Calculated properties

formula  system  theory  remark  result
gaseous SiH2Br2  name: dibromosilane  binary-encounter-Bethe (BEB) theory on G0W0 levels//ωB97X-D3(BJ)  not checked against measurements  electron-impact total ionization cross section (TICS) at 100 eV 11.4 Å²; electron-impact total ionization cross section (TICS) at 200 eV 8.43 Å²; electron-impact total ionization cross section (TICS) at 500 eV 4.67 Å²; electron-impact total ionization cross section (TICS) at 1000 eV 2.77 Å²
pristine p(2×2)-reconstructed Ge(100) with buckled dimers  adsorbed product of the step AlMe2* → AlMe* + Me* (earlier: AlMe3 monomer dissociates at its bond to Me), coverage 0.78 per nm²  r²SCAN on r²SCAN+rVV10 geometries  the product may have lower forms  E_vac(with adsorbate) − E_vac(without adsorbate) -0.47 eV
0.25 ML O(hcp)/Ru(0001)-(2×2)  Si atom (bonded to 3 H and N, and to Ru of the surface) of intact adsorbed SiH3(NEt2), coverage 0.99 per nm²  RPBE ΔSCF on r²SCAN+rVV10 geometries  its lab check passed, but had no case like this; at best metastable, as a reacted form is lower  Si 2p3/2 binding energy (referenced to the Fermi level, calibrated to one measured line) 100.52 eV
β-Si3N4(0001) bearing 6.0 NH2 groups and 6.0 NH groups per nm²  reaction N-Zr(NEtMe)3* + NH3 → N-Zr(NH2)(NEtMe)2* + HNEtMe (co-reactant's ligand exchange; following N-H* + Zr(NEtMe)4 → N-Zr(NEtMe)3* + HNEtMe; the grafted Zr is bonded to one NH and one NH2 of the surface), 1.50 nm² cell  ωB97M-V//r²SCAN+rVV10 with a CCSD(T) cluster correction  not checked against measurements  precursor-state adsorption energy before reaction (negative = bound) -0.61 eV; energy of reaction between isolated reactants and isolated products 0.36 eV; energy of reaction from isolated reactants to adsorbed products, before any product desorbs 0.06 eV; desorption energy E_des (gaseous product) 0.30 eV
SiH3 on Si-terminated NiSi2(111) with 15.6 Ni atoms per nm² preadsorbed  1.15 nm² cell  RPBE//rev-vdW-DF2  the same calculation in rev-vdW-DF2 missed its lab check on clean surfaces  ΔEf [SiH4(g)/H2(g) reference] -1.17 eV; shift in adsorption energy vs. the clean surface (positive if weaker) -0.88 eV
AlF3 + GeH3 → AlF2 + GeH3F (abstraction, gas phase)  -  ωB97M-V//ωB97X-D3(BJ)  this method missed its lab check on activation energies; the saddle lies below the separated products  ΔH‡ (298 K, doublet path, vs. separated reactants) 62.8 kJ mol⁻¹
amorphous In-Zn oxide (In:Zn = 1:2)  In atom (bonded to 6 O; 3.98 Å from the defect) at an O vacancy holding one H (charge -1; as H on metal; the missing O was bonded to 5 Zn; nearest metals Zn at 1.8 Å, Zn at 1.9 Å, Zn at 2.1 Å, Zn at 2.2 Å and Zn at 2.3 Å)  r2SCAN meta-GGA  such values missed their lab check, which had only other elements; a learned potential made the glass; it may ionize in a larger cell; metals trap two of the electrons, and in HSE06 such forms are almost never as stable as charge +1  ¹¹⁵In quadrupole coupling C_Q (eQV_zz/h) 177 MHz; ηQ 0.82
amorphous In-Ga mixed oxide with a molar In-to-Ga ratio of 1:1  O atom (bonded to 2 In and 1 Ga; 3.01 Å from the defect) at an O vacancy holding two H (charge +2; as one H on metal and a hydroxyl; the missing O was bonded to 2 In and 2 Ga; nearest metals Ga at 2.0 Å, In at 2.3 Å, Ga at 2.3 Å, In at 3.0 Å and In at 3.3 Å)  HSE06 on r²SCAN geometries  such values missed their lab check; a learned potential made the glass  ¹⁷O C_Q 5.11 MHz
a Ge vacancy near the interface of HfO2/SiO2 on Si0.5Ge0.5(001) strained to Si  1.7 Å into the Si0.5Ge0.5 from interface 1, the upper (001) face of Si0.5Ge0.5 against SiO2, at a site bonded to 4 Si  HSE06 hybrid DFT  one site in one model; shallow levels aren't counted; a nearby site is lower; a lower state of another sort isn't counted; includes a wider rearrangement of the stack  stable charge state q at EF = EV (Si0.5Ge0.5) 0.00 e; stable charge state at the CBM of Si0.5Ge0.5 -2 e
In-Ga-Zn oxide (amorphous, 5:1:6 metal atomic ratio)  O atom (bonded to 1 In and 2 Ga; 3.16 Å from the defect) at an O vacancy (charge +2; the missing O was bonded to 2 In and 2 Zn; nearest metals Zn at 2.2 Å, In at 2.2 Å, Zn at 2.6 Å, In at 2.6 Å and Ga at 3.3 Å)  r2SCAN meta-GGA  not checked against measurements; a learned potential made the glass; without the cell's charged background, about 0.2 eV higher per unit of positive charge; with the core hole its sign may differ  initial-state O 1s core-level binding energy shift relative to the O average in the defect-free film 0.65 eV; initial-state chemical shift of the O 1s XPS binding energy from the same atom's defect-free value -0.22 eV
bare amorphous HfO2 plus 0.8 HF/nm²  recoil ejection of F from the surface, kick along the outward normal to the F atom, which has 1 F-Hf bond to the surface and lies 0.21 Å below the highest atom, 1.19 nm² cell at 0 K  r²SCAN molecular dynamics  not checked against measurements; the fragment may still share charge with the slab where its flight was stopped; a learned potential made the glass  critical recoil energy 7.83 eV; threshold recoil energy / frozen-atom removal energy 1.09
gaseous SeCl(SMe)  name: chloro(methanethiolato)selenium  binary-encounter-Bethe (BEB) theory on G0W0 levels//ωB97X-D3(BJ)  this method missed its lab check  peak electron-impact total ionization cross section (TICS) 15.0 Å²